Ba2Sr3BiCuTi5O18 (P3) by HSE06 → calculated VBM–CBM gap 2.04 eV
Ru2ScHo2Si3 (#12) by r²SCAN (remark: 4f levels left out) → calculated VBM–CBM gap 0.00 eV
TaAcO4 (#13) by HSE06 → calculated VBM–CBM gap 5.57 eV
Pb2TiS4 (Pbam) by G0W0 with spin-orbit coupling → calculated VBM–CBM gap 1.28 eV
InAl3P4 (P-43m) by HSE06 → calculated VBM–CBM gap 2.41 eV
CuPS (#60) by r²SCAN → calculated VBM–CBM gap 0.61 eV
orthorhombic zinc silicon nitride (#33), start: r²SCAN by GW (G0W0@r2SCAN) → calculated VBM–CBM gap 5.20 eV
H6O13N4 (#2) by r2SCAN+rVV10 → calculated VBM–CBM gap 3.49 eV
Pt4InSb3 (P63/mmc) by revTPSS → calculated VBM–CBM gap 0.00 eV
Ti4AlPbC2 (P63/mmc) by r²SCAN → calculated VBM–CBM gap 0.00 eV
beryllium silicon nitride (#33) by GW (G0W0@r2SCAN) → calculated VBM–CBM gap 7.57 eV
CsCo8Ni12N4 (P4/mmm) by r²SCAN → calculated VBM–CBM gap 0.00 eV
Mn3MoN4 (Pmn21) by HSE06 → calculated VBM–CBM gap 2.60 eV
In8W7Se15S7 (P-3) by HSE06 → calculated VBM–CBM gap 0.73 eV
BiV3O9 (P21) by HSE06 → calculated VBM–CBM gap 3.84 eV
LiGdHg16Be2Se20 (P-4) by HSEsol → calculated VBM–CBM gap 0.76 eV
CaCu5-type YCu5 (P6/mmm) by r²SCAN → calculated VBM–CBM gap 0.00 eV
HgGa2SnAsP3 (Cm) by r2SCAN+rVV10 → calculated VBM–CBM gap 0.69 eV
TiCuRbO3 (#63) by HSE06 → calculated VBM–CBM gap 2.80 eV
BiSiAsO5 (#9) by HSE06 → calculated VBM–CBM gap 4.10 eV
C6H12P6O2N8Cl6 (#2) by r2SCAN+rVV10 → calculated VBM–CBM gap 4.49 eV
In7As5Te3 (#8) by HSE06 → calculated VBM–CBM gap 0.80 eV
Nb42Hf7Ge23 (#6) by r²SCAN → calculated VBM–CBM gap 0.00 eV
Zn2WO4 (C2/c) by r2SCAN+U → calculated VBM–CBM gap 1.48 eV